Simulation summary

When the Cu2NiSr(10-10) surface (R-3m) (thickness t = 3.6 Å) is calculated with HSE06, the density of states within about 0.2 eV of the Fermi energy is 0.653 states/eV per atom.
When the (110) surface of Mg2Sc2Cu (I4/mmm) (6.9 Å film) is calculated with HSE06, the density of states within about 0.2 eV of the Fermi energy is 0.732 states/eV per atom.
We ran OFR2 on CuHfPd2 (Pmmn) and found that its density of states within about 0.2 eV of the Fermi energy is 0.403 states/eV per atom.
When the orthorhombic GeMnNi(010) surface (Pnma) (thickness t = 5.4 Å) is calculated with HSE06, the density of states within about 0.2 eV of the Fermi energy is 0.299 states/eV per atom, the spin polarization near the Fermi level is 18.63 % and the highest spin magnetic moment among all atomic sites is 4.314 μB.